DFT results

Sc₂Se₂S in R3m, no. 160
functional: rev-vdW-DF2
mh* (harmonic average over directions): 0.506 m_e
arithmetic mean of the Voigt and Reuss shear moduli: 21.37 GPa
polycrystalline Young's modulus (Hill): 53.68 GPa
elastic stiffness coefficient c11: 105.5 GPa
elastic stiffness coefficient c12: 26.84 GPa

RbRhSe₂ in R3̄m, no. 166
functional: r²SCAN
remark: without LO-TO splitting
highest Γ-point phonon frequency: 230 cm-1

LaFeAl2O6 in P4/mmm
functional: LDA
remark: not the ground state
calculated bandgap: 0.0 eV

GaTlF₆ in R3̄, no. 148
functional: TM
average electron effective mass: 0.53 m_e

Co₂AuSn in P4/mmm, no. 123
functional: GGA-PBEsol
magnetic moment: 0.3 μB per atom

Ti₂Te₃ in R3̄, no. 148, under biaxial strain of +1.5% in the (101̄0) plane
functional: GGA-PBEsol
density of states within about 0.2 eV of the Fermi energy: 0.705 states/eV per atom
strain-induced change in total energy: 3.991 meV/atom
average in-plane stress (tensile positive): 1.719 GPa

AgAlHfSe₄ in I4̄, no. 82
functional: SCAN+rVV10
average electron effective mass: 0.74 m_e

Mn₃AlB₄ in Pmmm, no. 47, +2% equibiaxial strain in (001), other strain components zero
functional: r2SCAN+rVV10
remark: doubtful
strain-induced change in total energy: 7.758 meV/atom
average in-plane stress (tensile positive): 6.947 GPa